First-principles data

MoO2Cl/Mo(110) was studied in RPBE//rev-vdW-DF2 (remark: the same calculation in rev-vdW-DF2 missed its lab check on binding energies; some starts fell apart, so it may be short-lived), where its harmonic free energy of adsorption at 10 Pa (200 °C) equals -2.30 eV, its harmonic free energy of adsorption at 10 Pa (300 °C) equals -2.00 eV and its harmonic free energy of adsorption at 10 Pa (400 °C) equals -1.70 eV.
MoOBr adsorbed on Mo/N-terminated β-Mo2N(001) was studied in r2SCAN+rVV10//rev-vdW-DF2 (remark: the same calculation in rev-vdW-DF2 missed its lab check on binding energies), where its harmonic free energy of adsorption at 10 Pa (200 °C) equals -4.47 eV, its harmonic free energy of adsorption at 10 Pa (300 °C) equals -4.17 eV and its harmonic free energy of adsorption at 10 Pa (400 °C) equals -3.87 eV.
N2/Ir(211) was studied in r2SCAN+rVV10//rev-vdW-DF2 (remark: the same calculation in rev-vdW-DF2 missed its lab check on binding energies), where its harmonic free energy of adsorption at 10 Pa (200 °C) equals -0.03 eV, its harmonic free energy of adsorption at 10 Pa (300 °C) equals 0.18 eV and its harmonic free energy of adsorption at 10 Pa (400 °C) equals 0.40 eV.
Within rev-vdW-DF2, the Si(CH3)3(OC(CF3)(CHC(CF3)(O))) adsorbate on the (0001) surface of ruthenium (remark: this method missed its lab check on binding energies) is found to have a harmonic free energy of adsorption at 10 Pa (200 °C) of -1.20 eV, a harmonic free energy of adsorption at 10 Pa (300 °C) of -0.86 eV and a harmonic free energy of adsorption at 10 Pa (400 °C) of -0.52 eV.
SiH3F bound to the silicon-terminated (10-11) face of hexagonal-phase MoSi2 was studied in optB88-vdW//rev-vdW-DF2 (remark: the same calculation in rev-vdW-DF2 missed its lab check on binding energies), where its harmonic free energy of adsorption at 10 Pa (200 °C) equals 0.73 eV, its harmonic free energy of adsorption at 10 Pa (300 °C) equals 0.94 eV and its harmonic free energy of adsorption at 10 Pa (400 °C) equals 1.14 eV.
Within r2SCAN+rVV10//rev-vdW-DF2, SiF3N(CH3)2 on the Si/Ti-terminated C54 TiSi2(131) surface (a < b < c setting) (remark: the same calculation in rev-vdW-DF2 missed its lab check on binding energies) is found to have a harmonic free energy of adsorption at 10 Pa (200 °C) of 0.18 eV, a harmonic free energy of adsorption at 10 Pa (300 °C) of 0.46 eV and a harmonic free energy of adsorption at 10 Pa (400 °C) of 0.74 eV.
atomic Cl adsorbed on Ni/Si-terminated NiSi(010) (axes b < a < c) was studied in optB88-vdW//rev-vdW-DF2 (remark: the same calculation in rev-vdW-DF2 missed its lab check on binding energies), where its harmonic free energy of adsorption at 10 Pa (200 °C) equals -2.61 eV, its harmonic free energy of adsorption at 10 Pa (300 °C) equals -2.41 eV and its harmonic free energy of adsorption at 10 Pa (400 °C) equals -2.21 eV.
Within RPBE//rev-vdW-DF2, the surface ring cyclo[C(CH2)CHCHCHCH] on Si-terminated PtSi(011) (in the setting with b < a < c) (remark: the same calculation in rev-vdW-DF2 missed its lab check on binding energies) is found to have a harmonic free energy of adsorption at 10 Pa (200 °C) of -0.21 eV, a harmonic free energy of adsorption at 10 Pa (300 °C) of 0.07 eV and a harmonic free energy of adsorption at 10 Pa (400 °C) of 0.36 eV.
Within rev-vdW-DF2, cyclo[CH(SiCl3)CHCHCHCH]* on Co/Si-terminated CoSi(100) (remark: this method missed its lab check on binding energies) is found to have a harmonic free energy of adsorption at 10 Pa (200 °C) of -0.13 eV, a harmonic free energy of adsorption at 10 Pa (300 °C) of 0.17 eV and a harmonic free energy of adsorption at 10 Pa (400 °C) of 0.46 eV.
Within rev-vdW-DF2, AlHI2 adsorbed on Al/Ni-terminated NiAl(110) (remark: this method missed its lab check on binding energies) is found to have a harmonic free energy of adsorption at 10 Pa (200 °C) of -0.83 eV, a harmonic free energy of adsorption at 10 Pa (300 °C) of -0.56 eV and a harmonic free energy of adsorption at 10 Pa (400 °C) of -0.29 eV.
CH3CHNH/Rh(111) was studied in r2SCAN+rVV10//rev-vdW-DF2 (remark: the same calculation in rev-vdW-DF2 missed its lab check on binding energies; the slab's lower magnetic state isn't used), where its harmonic free energy of adsorption at 10 Pa (200 °C) equals -0.52 eV, its harmonic free energy of adsorption at 10 Pa (300 °C) equals -0.24 eV and its harmonic free energy of adsorption at 10 Pa (400 °C) equals 0.03 eV.
CH3CHCCCH2 on CsCl-structured RuSi(110), mixed Ru/Si termination was studied in rev-vdW-DF2 (remark: this method missed its lab check on binding energies), where its harmonic free energy of adsorption at 10 Pa (200 °C) equals -0.91 eV, its harmonic free energy of adsorption at 10 Pa (300 °C) equals -0.59 eV and its harmonic free energy of adsorption at 10 Pa (400 °C) equals -0.28 eV.
Within r2SCAN+rVV10//rev-vdW-DF2, Al(CH3)F2 adsorbed on Al-terminated γ-TiAl(110) (remark: the same calculation in rev-vdW-DF2 missed its lab check on binding energies; the slab's lower magnetic state isn't used) is found to have a harmonic free energy of adsorption at 10 Pa (200 °C) of -0.86 eV, a harmonic free energy of adsorption at 10 Pa (300 °C) of -0.60 eV and a harmonic free energy of adsorption at 10 Pa (400 °C) of -0.34 eV.